An H atom (neighbours In at 1.79 Å (which has 4 O), In at 2.20 Å (5 O); nearest O at 2.77 and 2.83 Å) at an O vacancy holding one H (charge +1; as H on metal; the missing O was bonded to 4 In; nearest metals In at 2.1 Å, In at 2.2 Å, In at 2.4 Å, In at 2.8 Å and Zn at 3.7 Å) in amorphous oxide of In and Zn in the atomic ratio 2:1 was studied in LAK on r2SCAN geometries (remark: such values missed their lab check, which had only other elements; a learned potential made the glass; the structure isn't a minimum in HSE06), where its electric quadrupole coupling constant C_Q of the ²H nucleus equals 0.067 MHz and its quadrupole asymmetry parameter η equals 0.09.
Within HSE06 on r2SCAN geometries, an H atom (of a hydroxyl; nearest O at 0.979 and 1.89 Å; its O has Zn at 2.04 Å (which has 4 O), Zn at 2.05 Å (4 O), Zn at 2.12 Å (4 O)) at interstitial H (charge +1; as a hydroxyl; nearest metals Zn at 2.3 Å, Zn at 2.4 Å, Ga at 2.5 Å, Zn at 2.5 Å and Zn at 2.5 Å) in amorphous oxide of Ga and Zn in the atomic ratio 1:2 (remark: such values missed their lab check, which had only other elements; a learned potential made the glass) is found to have an electric quadrupole coupling constant C_Q of the ²H nucleus of 0.252 MHz and a quadrupole asymmetry parameter η of 0.07.
Within LAK on r2SCAN geometries, an H atom (neighbours Ga at 1.65 Å (which has 5 O), Ga at 1.72 Å (4 O); nearest O at 2.43 and 2.43 Å) at interstitial H (charge -1; as H on metal; nearest metals Ga at 1.6 Å, Ga at 1.7 Å, Ga at 2.7 Å, Ga at 3.1 Å and Ga at 3.1 Å) in amorphous oxide of In and Ga in the atomic ratio 1:5 (remark: such values missed their lab check, which had only other elements; a learned potential made the glass; usually not the lowest form at this charge) is found to have an electric quadrupole coupling constant C_Q of the ²H nucleus of 0.083 MHz and a quadrupole asymmetry parameter η of 0.34.
Within HSE06 on r2SCAN geometries, an H atom (neighbours Zn at 1.56 Å (which has 3 O), Ga at 1.92 Å (4 O); nearest O at 2.34 and 2.48 Å) at interstitial H (charge -1; as H on metal; nearest metals Zn at 1.6 Å, Ga at 1.9 Å, Ga at 2.7 Å, Zn at 2.7 Å and Zn at 3.6 Å) in amorphous In-Ga-Zn-O (In:Ga:Zn = 1:3:2) (remark: such values missed their lab check, which had only other elements; a learned potential made the glass; usually not the lowest form at this charge) is found to have an electric quadrupole coupling constant C_Q of the ²H nucleus of 0.067 MHz and a quadrupole asymmetry parameter η of 0.36.
Within HSE06 on r2SCAN geometries, an H atom (of a hydroxyl; nearest O at 0.986 and 1.74 Å; its O has Ga at 1.86 Å (which has 4 O), In at 2.26 Å (5 O)) at interstitial H (charge -1; as a hydroxyl; nearest metals Ga at 2.4 Å, In at 2.7 Å, Ga at 2.8 Å, Ga at 3.1 Å and Ga at 3.2 Å) in amorphous oxide of In and Ga in the atomic ratio 1:2 (remark: such values missed their lab check, which had only other elements; a learned potential made the glass; metals trap two of the electrons, and in HSE06 such forms are almost never as stable as charge +1; includes a lasting rearrangement of the glass) is found to have an electric quadrupole coupling constant C_Q of the ²H nucleus of 0.232 MHz and a quadrupole asymmetry parameter η of 0.09.
An H atom (neighbours Zn at 1.85 Å (which has 4 O), In at 1.87 Å (4 O); nearest O at 2.51 and 2.54 Å) at interstitial H (charge -1; as H on metal; nearest metals Zn at 1.8 Å, In at 1.9 Å, Ga at 2.6 Å, Ga at 3.0 Å and In at 3.0 Å) in amorphous In-Ga-Zn-O (In:Ga:Zn = 3:2:1) was studied in HSE06 on r2SCAN geometries (remark: such values missed their lab check, which had only other elements; a learned potential made the glass; usually not the lowest form at this charge), where its electric quadrupole coupling constant C_Q of the ²H nucleus equals 0.040 MHz and its quadrupole asymmetry parameter η equals 0.34.
An H atom (neighbours Ga at 1.54 Å (which has 5 O); nearest O at 2.21 and 2.37 Å) at interstitial H (charge -1; as H on metal; nearest metals Ga at 1.5 Å, Ga at 2.5 Å, Ga at 2.7 Å, In at 2.9 Å and In at 3.2 Å) in amorphous In-Ga-Zn-O (In:Ga:Zn = 2:3:1) was studied in HSE06 on r2SCAN geometries (remark: such values missed their lab check, which had only other elements; a learned potential made the glass; usually not the lowest form at this charge), where its electric quadrupole coupling constant C_Q of the ²H nucleus equals 0.080 MHz and its quadrupole asymmetry parameter η equals 0.05.
Within HSE06 on r2SCAN geometries, an H atom (neighbours Zn at 1.68 Å (which has 3 O), In at 1.91 Å (5 O); nearest O at 2.66 and 2.75 Å) at an O vacancy holding two H (charge 0; as two H on metals; the missing O was bonded to 2 In and 2 Zn; nearest metals Zn at 1.8 Å, In at 2.2 Å, In at 2.4 Å, Zn at 2.6 Å and Ga at 3.3 Å) in amorphous In-Ga-Zn-O (In:Ga:Zn = 1:1:2) (remark: such values missed their lab check, which had only other elements; a learned potential made the glass) is found to have an electric quadrupole coupling constant C_Q of the ²H nucleus of 0.055 MHz and a quadrupole asymmetry parameter η of 0.52.
Within LAK on r2SCAN geometries, an H atom (neighbours Zn at 1.67 Å (which has 3 O), Zn at 1.69 Å (4 O); nearest O at 2.57 and 2.69 Å) at interstitial H (charge -1; as H on metal; nearest metals Zn at 1.7 Å, Zn at 1.7 Å, Zn at 2.5 Å, Zn at 2.7 Å and In at 3.0 Å) in amorphous In-Ga-Zn-O (In:Ga:Zn = 2:1:3) (remark: such values missed their lab check, which had only other elements; a learned potential made the glass; usually not the lowest form at this charge; includes a lasting rearrangement of the glass; the sign means little, as η is near 1) is found to have an electric quadrupole coupling constant C_Q of the ²H nucleus of 0.046 MHz and a quadrupole asymmetry parameter η of 0.90.
Within LAK on r2SCAN geometries, an H atom (neighbours In at 1.84 Å (which has 5 O), In at 1.86 Å (5 O); nearest O at 2.40 and 2.53 Å; H at 2.20 Å) at an O vacancy holding two H (charge 0; as two H on metals; the missing O was bonded to 3 In and 1 Ga; nearest metals In at 2.1 Å, Ga at 2.2 Å, In at 2.3 Å, In at 2.4 Å and In at 3.3 Å) in amorphous oxide of In and Ga in the atomic ratio 3:1 (remark: such values missed their lab check, which had only other elements; a learned potential made the glass) is found to have an electric quadrupole coupling constant C_Q of the ²H nucleus of 0.085 MHz and a quadrupole asymmetry parameter η of 0.06.